Task: estimate the DFT-PBE result for a film with its surfaces parallel to the (11-20) planes of Co-Cu compound CoCu (about 7 Å thick, with Ru for the outermost Co).
Answer: work function Φ 4.48 eV

Task: estimate the r2SCAN+rVV10 result for the (111) face of bcc chromium metal (4.9 Å film).
Answer: work function Φ 4.29 eV
As measured, Cr (Im-3m) has a work function of 4.37 eV (300 K, photoelectric threshold).